Computed values

At the rev-vdW-DF2 level, atomic H on the Ru(10-10) surface (the most weakly bound atom of an adsorbed layer of 14.4 H atoms/nm² (10 per cell), with the others left on the surface, most stable site) shows a largest displacement of a host atom (in the cell, from all its H atoms together) of 0.11 Å and a strain energy of the host lattice (in the cell, from all its H atoms together) of 0.24 eV.

According to rev-vdW-DF2, H absorbed interstitially beneath the Al-terminated (110) surface of γ-phase TiAl (indices of the four-atom cell, 1.5 H atoms/nm², most stable site 2.15 to 5 Å deep) has a largest displacement of a host atom of 0.07 Å and a strain energy of the host lattice of 0.04 eV.

At the rev-vdW-DF2 level, the TS for B penetration into the Al/Rh-terminated RhAl(110) surface (θ_B = 1.3 atoms/nm², between the lowest energy minima in the depth ranges 0–2.15 Å and 2.15–4.3 Å) shows a largest displacement of a host atom of 0.53 Å and a strain energy of the host lattice of 2.32 eV.

According to rev-vdW-DF2, the transition state for diffusion of Si into the N-terminated ε-TaN(10-11) surface (1.2 Si nm⁻², linking the most stable surface site with the most stable site at a depth of 2.15–4.3 Å) (remark: the saddle leads to a state with a displaced host atom) has a largest displacement of a host atom of 1.91 Å and a strain energy of the host lattice of 7.73 eV.

According to rev-vdW-DF2, N adsorbed on Si-terminated NbSi$_{2}$(10-12) (4.9 N/nm² adlayer (5 per cell), weakest-bound atom in its most stable position, in the presence of the other adatoms) has a largest displacement of a host atom (in the cell, from all its N atoms together) of 1.01 Å and a strain energy of the host lattice (in the cell, from all its N atoms together) of 3.11 eV.

At the rev-vdW-DF2 level, interstitial oxygen just below the Si/Ti-terminated (210) surface of TiSi (axes b < c < a, the most weakly bound atom of an adsorbed layer of 10.3 O atoms/nm² (10 per cell), with the others left on the surface, most stable site 2.15 to 4.3 Å deep) shows a largest displacement of a host atom (in the cell, from all its O atoms together) of 0.47 Å and a strain energy of the host lattice (in the cell, from all its O atoms together) of 3.48 eV.

According to rev-vdW-DF2, atomic H on the TiN(100) surface (9.8 H/nm² adlayer (7 per cell), weakest-bound atom in its most stable position, in the presence of the other adatoms) (remark: metastable, as a structure with two adatoms bonded lies lower) has a largest displacement of a host atom (in the cell, from all its H atoms together) of 0.24 Å and a strain energy of the host lattice (in the cell, from all its H atoms together) of 1.14 eV.